Q: What does EAM (force field) give for FeCo3Pt in P21/m (-1.5% biaxial strain in the (001) plane)?
A: The elastic strain energy is 2.425 meV per atom and the average of the two in-plane principal stresses (tension taken as positive) is -2.361 GPa.

Task: estimate the r2SCAN+D3(BJ) result for C11H24Cl6Ga2Te2 in P-1 (at 1 GPa) (remark: doubtful).
Answer: effective mass of electrons 2.52 m_0

Task: estimate the r2SCAN+D3(BJ)-ATM+SOC result for C4H12Br6O4Ta2 in P-1 (at 0.5 GPa) (remark: doubtful).
Answer: effective mass of electrons 8.21 m_0

Q: What does HISS give for Fe4IrPd3 in P4/mmm?
A: The net spin moment is 1.93 μB per atom.

Task: estimate the HSE06+D3 result for C10H8N6 in P2_1/c (+3.38% shear strain between [100] and [010]).
Answer: calculated min. direct gap 4.304 eV, elastic strain energy 0.234 meV per atom and shear component of the stress tensor 0.233 GPa

Task: estimate the optB88-vdW result for Ni5Ba6Se15 in R32 (remark: doubtful: it includes the strain energy of another functional's geometry).
Answer: formation energy -1.06 eV atom⁻¹

Task: estimate the PBEsol result for barium iron tantalate in P4/mmm (+1.6% biaxial strain in the (001) plane) (remark: not the ground state).
Answer: electronic density of states near the Fermi level (within about 0.2 eV) 0.259 states/eV per atom, degree of spin polarisation around EF -46.60 %, largest atomic spin magnetic moment 3.387 Bohr magnetons, elastic strain energy 6.441 meV per atom and average of the two in-plane principal stresses (tension taken as positive) 4.937 GPa

Q: What does HSE06 give for Hf3Sn2O10 in R-3m (remark: doubtful: it includes the strain energy of another functional's geometry)?
A: The formation energy is -2.77 eV atom⁻¹.

Task: estimate the AM05 result for CuCoFe2B4 in Imm2 (-2.4% uniaxial strain along [100]).
Answer: net spin moment 0.17 μB per atom

Q: What does N12-SX give for RbLi2BrCl2 in Immm (-0.8% uniaxial strain along [010])?
A: The effective mass of electrons is 0.41 m_0.

Task: estimate the RPA@r2SCAN result for Mg2ScWO6 in R3.
Answer: formation energy -2.85 eV atom⁻¹

Task: estimate the MACE-MPA-0 (machine-learned potential) result for In2CdSc in P4/mmm.
Answer: cell volume per atom 22.7 Å³ per atom

Q: What does r²SCAN give for ZnCd2SSe2 in Cmc2_1 (+2.4% uniaxial strain along [100])?
A: The cell volume per atom is 25.6 Å³ per atom.

Task: estimate the evGW0@r2SCAN result for La2Ba2O5 in P2_1/c (+1.5% biaxial strain in the (001) plane).
Answer: calculated min. direct gap 5.883 eV

Q: What does PET-OMat-S (machine-learned potential) give for Ni4Pd4Fe in I4/mmm (+3% biaxial strain in the (110) plane, other dimensions held)?
A: The elastic strain energy is 24.07 meV per atom and the average of the two in-plane principal stresses (tension taken as positive) is 9.299 GPa.

Q: What does PET-OMat-S (machine-learned potential) give for MnSr2O3 in C2/c (-1% biaxial strain in the (001) plane) (remark: not the ground state)?
A: The cell volume per atom is 16.3 Å³ per atom.